Computed values

- Ag2OF3 in P-1: r²SCAN+rVV10 net spin moment 0.00 Bohr magnetons per atom
- VCoNiPt in Pmmm: r2SCAN meta-GGA net spin moment 0.02 Bohr magnetons per atom
- Na2Ca3PaSe6 in C2/m: r²SCAN+rVV10 net spin moment 0.08 Bohr magnetons per atom
- SrCo3(CO3)4 in R3: r²SCAN+U net spin moment 0.15 Bohr magnetons per atom
- ScCoSn in Cmcm: r2SCAN meta-GGA net spin moment 0.00 Bohr magnetons per atom
- ScV2Ru3 in P4/mmm: r2SCAN meta-GGA net spin moment 0.11 Bohr magnetons per atom
- K2Ag2NpSe4 in C2/m: r²SCAN+rVV10 net spin moment 0.00 Bohr magnetons per atom
- Ba2SrY2Cu2PtO10 in C2/m: r²SCAN+U net spin moment 0.00 Bohr magnetons per atom
- FeNi14Ge in Amm2: r2SCAN meta-GGA net spin moment 0.75 Bohr magnetons per atom
- MnThBr6 in P-31m: r²SCAN+U+rVV10 net spin moment 0.00 Bohr magnetons per atom
- Fr2KV3F12 in R-3: r²SCAN+U net spin moment 0.33 Bohr magnetons per atom
- CaVSb3 in Pbcm: r²SCAN+rVV10 net spin moment 0.00 Bohr magnetons per atom
- Hf2CuAg3 in P4mm: r2SCAN meta-GGA net spin moment 0.11 Bohr magnetons per atom
- BaMnAgAs2 in I-4m2: r2SCAN meta-GGA net spin moment 0.80 Bohr magnetons per atom
- Mn2CoNi9 in P4/mmm: r2SCAN meta-GGA net spin moment 1.31 Bohr magnetons per atom
- NaTiVS4 in Cm: r2SCAN meta-GGA net spin moment 0.00 Bohr magnetons per atom
- Np(PO4)F2 in Pmmn: r²SCAN+rVV10 net spin moment 0.25 Bohr magnetons per atom
- Li2NpO4 in Pnma: r2SCAN meta-GGA net spin moment 0.00 Bohr magnetons per atom
- MnNi4Sn in C2/m: r2SCAN meta-GGA net spin moment 0.00 Bohr magnetons per atom
- double perovskite Sr2YbRuO6: r2SCAN meta-GGA net spin moment 0.00 Bohr magnetons per atom
- TiCrFeGa in F-43m: r2SCAN meta-GGA net spin moment 0.75 Bohr magnetons per atom
- LiFeInF6 in P42nm: r²SCAN+U net spin moment 0.00 Bohr magnetons per atom
- Sr2LaIrO6 in C2/m: r2SCAN meta-GGA net spin moment 0.00 Bohr magnetons per atom
- SrMg2Ni9 in R-3m: r2SCAN meta-GGA net spin moment 0.33 Bohr magnetons per atom